DFT results

## MgCd2SSe2 (No. 44)
vdW-DF2 results
ΔH_f: -1.03 eV per atom

## Li3SbO4 (No. 139)
vdW-DF2 results
ΔH_f: -1.92 eV per atom